First-principles data

formula  symmetry  system  functional  result  measured
trigonal barium disilicide  P-3m1  -  DFT-PBEsol  logarithmic mean energy of the phonons that couple 19.8 meV; London penetration depth without defects 58 nm; coherence length without defects 1993 nm; product of λ and the phonons' mean square energy 260 meV²  -
orthorhombic Ac<sub>2</sub>GeTe<sub>7</sub>  Cmm2  wavelength: 633, thickness: 10  r²SCAN, from the optical spectrum  plasma energy of the free electrons 4.80 eV  -
triclinic Na<sub>4</sub>Sn<sub>4</sub>C<sub>6</sub>O<sub>12</sub>F<sub>6</sub>  P-1  -  DFT-HSE06  computed least direct gap 3.36 eV  -
monoclinic TaO<sub>4</sub>Cl  P2<sub>1</sub>  -  r²SCAN+rVV10  lowest optical vibration 50 cm⁻¹; highest vibration at Γ, with the longitudinal shift 947 cm⁻¹; total width of the hyperbolic ranges 614 cm⁻¹; lowest polar vibration 81 cm⁻¹  -
rhombohedral CrAuSeS  R3m  -  DFT-r2SCAN  net moment 0.00 μB/atom  -
rhombohedral AgAsSe<sub>2</sub>  R-3m  -  DFT-HSE06  computed band gap 0.36 eV  AgAsSe2 (rocksalt (B1), Fm-3m): band gap = 0.9 eV
orthorhombic ZnBr<sub>3</sub>Cl  Pmma  -  r²SCAN+rVV10  static permittivity 7.4  -
tetragonal Li<sub>2</sub>SbTe<sub>5</sub>  P4/mmm  wavelength: 800, thickness: 10  DFT-PBEsol  redness a* -1; yellowness b* 5; chroma C* 5; share of sunlight that a flat surface absorbs 23 %; transmittance of daylight through a film 10 nm thick 40 %; width of the hyperbolic range of photon energy 0.00 eV  -